Computed values

Formula  Case  Theory  Remark  Result
non-crystalline In-Ga oxide of metal composition In:Ga = 1:5  O atom (bonded to 1 In and 2 Ga at 1.90 to 2.26 Å), non-defective cell, melt-quench realization 4  LAK on r2SCAN geometries  such values missed their lab check; a learned potential made the glass  quadrupole coupling C_Q of ¹⁷O 1.64 MHz
amorphous In-Ga-Zn-O (In:Ga:Zn = 3:2:1)  O atom (bonded to 1 In, 1 Ga and 2 Zn; 2.51 Å from the defect) at interstitial H (charge -1; as H on metal; nearest metals Zn at 1.7 Å, In at 2.0 Å, Ga at 3.0 Å, In at 3.3 Å and Zn at 3.4 Å)  LAK on r2SCAN geometries  such values missed their lab check; a learned potential made the glass; usually not the lowest form at this charge; includes a lasting rearrangement of the glass  quadrupole coupling C_Q of ¹⁷O -3.36 MHz
non-crystalline Ga-Zn oxide of metal composition Ga:Zn = 5:1  O atom (bonded to 3 Ga; 3.58 Å from the defect) at an O vacancy (charge +2; the missing O was bonded to 3 Ga; nearest metals Ga at 2.0 Å, Ga at 2.2 Å, Ga at 2.2 Å, Ga at 3.1 Å and Ga at 3.6 Å)  LAK on r2SCAN geometries  such values missed their lab check; a learned potential made the glass; the sign means little, as η is near 1  quadrupole coupling C_Q of ¹⁷O -3.61 MHz
non-crystalline Ga-Zn oxide of metal composition Ga:Zn = 2:1  O atom (bonded to 2 Ga and 1 Zn; 3.33 Å from the defect) at an O vacancy holding one H (charge -1; as H on metal; the missing O was bonded to 2 Ga and 1 Zn; nearest metals Ga at 1.4 Å, Zn at 1.8 Å, Ga at 2.2 Å, Ga at 3.1 Å and Ga at 3.2 Å)  HSE06 on r2SCAN geometries  such values missed their lab check; a learned potential made the glass; metals trap two of the electrons  quadrupole coupling C_Q of ¹⁷O 5.64 MHz
non-crystalline In-Ga oxide of metal composition In:Ga = 2:1  O atom (bonded to 1 In and 2 Ga; to 2 In and 2 Ga without the defect; 2.91 Å from the defect) at an O vacancy (charge 0; the missing O was bonded to 2 In and 2 Ga; nearest metals In at 1.8 Å, Ga at 1.8 Å, In at 2.1 Å, Ga at 2.3 Å and Ga at 3.7 Å)  LAK on r2SCAN geometries  such values missed their lab check; a learned potential made the glass  quadrupole coupling C_Q of ¹⁷O -3.44 MHz
amorphous In-Ga-Zn-O (In:Ga:Zn = 1:4:1)  O atom (bonded to 1 In, 1 Ga and 1 Zn; 3.45 Å from the defect) at an O vacancy (charge 0; the missing O was bonded to 3 Ga; nearest metals Ga at 1.4 Å, Ga at 1.7 Å, Ga at 2.4 Å, Ga at 3.5 Å and In at 3.6 Å)  LAK on r2SCAN geometries  such values missed their lab check; a learned potential made the glass  quadrupole coupling C_Q of ¹⁷O 5.13 MHz
amorphous In-Ga-Zn-O (In:Ga:Zn = 2:3:1)  O atom (bonded to 2 In and 1 Ga; 3.16 Å from the defect) at an O vacancy holding two H (charge +2; as one H on metal and a hydroxyl; the missing O was bonded to 2 In and 1 Ga; nearest metals Ga at 1.8 Å, In at 2.1 Å, In at 2.5 Å, Ga at 2.9 Å and Zn at 3.1 Å)  r²SCAN  such values missed their lab check; a learned potential made the glass  quadrupole coupling C_Q of ¹⁷O 4.14 MHz; field-gradient asymmetry η 0.11
non-crystalline Ga-Zn oxide of metal composition Ga:Zn = 1:2  O atom (bonded to 2 Ga and 2 Zn; 2.91 Å from the defect) at an O vacancy holding two H (charge +2; as one H on metal and a hydroxyl; the missing O was bonded to 2 Ga and 1 Zn; nearest metals Ga at 1.9 Å, Ga at 1.9 Å, Ga at 2.9 Å, Zn at 3.0 Å and Zn at 3.3 Å)  LAK on r2SCAN geometries  such values missed their lab check; a learned potential made the glass  quadrupole coupling C_Q of ¹⁷O 2.33 MHz
non-crystalline Ga-Zn oxide of metal composition Ga:Zn = 1:1  O atom (bonded to 3 Ga and 1 Zn; 3.79 Å from the defect) at interstitial H (charge +1; as a hydroxyl; nearest metals Ga at 2.3 Å, Zn at 2.4 Å, Zn at 2.5 Å, Ga at 2.7 Å and Ga at 2.8 Å)  HSE06 on r2SCAN geometries  such values missed their lab check; a learned potential made the glass  quadrupole coupling C_Q of ¹⁷O 2.93 MHz